Computed values

Crystal  Symmetry  System  Theory  Remark  Surface energy σ [J m⁻²]
hexagonal BiSnCs  P6₃mc, #186  (10-10)-oriented surface, film thickness 15.8 Å  PBEsol+D3(BJ)  doubtful: it includes the strain energy of another functional's geometry  0.63